An ordered monolayer of the alcohol C4H10O (R-OH → RO* + ½ H2, R = butyl) on bare Cu(111) substrate (molecular coverage 5.21 nm⁻², 2 per periodic cell) was studied in optB88-vdW on rev-vdW-DF2 geometries (remark: this kind of calculation missed its lab check; such changes were mostly too negative; noisy by about 0.05 eV), where its work function shift relative to the uncoated surface equals -1.52 eV.